formula; symmetry; system; method; remark; log₁₀ D (D in m²/s) at 400 °C; log₁₀ D (D in m²/s) at 800 °C; base-10 logarithm of the Arrhenius prefactor for diffusion in m²/s at 400 °C
titanium disilicide; Fddd; interstitial S (Sᵢ) diffusion, ∥ [100], direction of lowest diffusivity, a ≤ b ≤ c, S resting on Si site with the host atom pushed out; PBEsol + harmonic transition-state theory on rescaled r2SCAN geometries and vibrations; "not checked against measurements; the lowest interstitial has a host atom off its site, which may take a high barrier to reach; most of the impurity would be trapped at vacancies, so a measured diffusivity would be lower"; -14.8; -12.1; -7.4